Simulation summary

HSE06-D3(BJ)//r2SCAN+rVV10 run on β-Si3N4(0001) surface with 6.0 NH2 groups and 6.0 NH groups per nm², etch step (*N)2(*NH)SiF + HF(g) + H2O(g) → (*N)2SiF2···*NH2 + H2O(g) (HF adding across the Si-N back bond (to *NH), with H2O as the proton's relay; biaxially strained by -4%), 1.38 nm² cell (remark: not checked against measurements) finished: simultaneous adsorption energy of both reactant molecules (below zero when bound) = -1.34 eV
optB88-vdW//rev-vdW-DF2 run on the reaction SiH2I2* → SiHI2* + H* on Co/Si-terminated CoSi(100) precovered with 2.6 acac per nm², 1.56 nm² cell, acac: acetylacetonate (remark: the same calculation in rev-vdW-DF2 missed its lab check on clean surfaces' barriers) finished: reverse barrier referenced to the products adsorbed separately = 0.36 eV, E_TS − E(gas-phase reactant) = -1.07 eV
PBEsol on HSE06 geometries run on zircon-type HfSiO4, P atom occupying a Si lattice site complexed with a B atom occupying a Si lattice site, charge +1, spin 1/2, about Cs symmetry, nucleus: O with 1 B at 1.46 Å and 2 Hf at 2.15 to 2.20 Å, 2.5 Å from the atom with the most spin, mean of 2 alike finished: ¹⁷O Fermi contact term = -3.37 MHz, ¹⁷O dipolar hyperfine coupling T (A∥ = a_iso + 2T) = -16.0 MHz, ¹⁷O quadrupole coupling constant = -2.90 MHz, atomic spin population (Voronoi partitioning) = 0.103 electrons
GGA-PBEsol run on polar orthorhombic (Pca21) HfO2 with Si on 3.12% of the cation sites and Ce on 3.12% of the cation sites, stress-free, one quasi-random Hf30SiCeO64 cell finished: average clamped static dielectric constant = 23.6, static k value along the long a-axis at fixed strain = 20.5, ε_b at fixed strain (static) = 26.0, static dielectric constant parallel to the polarization axis c at constant strain = 24.4